r²SCAN gives Al₃Cu₇ [#12] (remark: metallic, and in good metals electrons carry most of the heat) a bulk-to-shear modulus ratio of 3.13, a longitudinal wave velocity of 5.44 km s⁻¹, a v_t of 2.58 km s⁻¹, an average sound velocity of 2.90 km s⁻¹, a Debye temp. of 374 K and a κ_ph,min of 1.1 W/mK. r²SCAN predicts that AgV3O8 [P21/m] has a C44 of 54.1 GPa, a C55 of 19.6 GPa, a C66 of 15.2 GPa, a C15 of -4.1 GPa, a C25 of -0.1 GPa and a C35 of -3.6 GPa. r²SCAN predicts that IrNi₂La [#160] has a Re ε_r at 633 nm wavelength of -1.8 and an ε_2 at 633 nm of 20. r2SCAN+U predicts that VCsF₄ [#13] has a n(Cs 5p) per atom summed over filled states of 6.0, an occupied Cs 5p band center relative to the valence band maximum of -7.38 eV, a n(V 3d) per atom summed over filled states of 2.9, an occupied V 3d band center relative to the valence band maximum of -2.33 eV, a n(F 2p) per atom summed over filled states of 5.7 and an occupied F 2p band center relative to the valence band maximum of -4.61 eV. r2SCAN shifted to the HSE06 gap predicts that bismuth scandium oxide [#62] has a direct absorption edge (α = 1 μm⁻¹) of 4.10 eV, a calculated absorption threshold measured from the band-gap energy of 0.09 eV, a direct absorption edge (α = 10 μm⁻¹) of 4.43 eV, an optical absorption coefficient for vertical transitions at a wavelength of 589 nm of 0.00 per μm and an ideal solar cell efficiency for a 0.5 μm thick absorber with direct absorption only of 0.0 %. r²SCAN predicts that GaZn₅Ag₆ [#65] has an interband contribution to ε_2 at 3 eV of 11 and an interband contribution to ε_2 at 5 eV of 2.9. r2SCAN+rVV10 predicts that C₁₂H₁₂AgCuN₃O₇ [#2] has an effective density of states at the valence band edge at 300 K of 3.2e+20 cm^-3, an E(VB) − E(VB−1) in the spin channel of the valence-band maximum of 0.03 eV and an energy distance to the opposite-spin VBM of 0.13 eV. r²SCAN gives Y2CoNi3Ga4 [P-4m2] a mean atomic volume of 16.1 Å^3/atom. r²SCAN gives KP₄N₇ [#62] a m_e* (DOS) of 1.4 m_0, an effective conduction band density of states (300 K) of 4.4e+19 cm^-3, a splitting between the lowest and second-lowest conduction bands of 0.16 eV, a hole effective mass of 2.3 m_0, a hole DOS effective mass of 5.7 m_0 and an effective density of states at the valence band edge at 300 K of 3.4e+20 cm^-3. r2SCAN+rVV10 predicts that La₇AsBr₁₂ [#148] has a zz component of the As electric-field-gradient tensor in its principal axis system of 1.05 ×10²¹ V/m², a quadrupole asymmetry parameter for arsenic of 0.00, a modulus of the arsenic nuclear quadrupole coupling e²Qq/h of 7.92 MHz and a maximum arsenic nuclear quadrupole resonance (NQR) frequency of 3.96 MHz. r2SCAN+U+rVV10 predicts that Mn₃Na₆Cl₁₄ [#143] has a calculated minimum direct band gap of 0.95 eV. r²SCAN predicts that In₃Au₄ [#139] has a reflectivity at 450 nm of 73 %, a reflectivity at 550 nm of 73 %, a reflectivity at 633 nm of 75 % and a reflectivity at 650 nm of 75 %.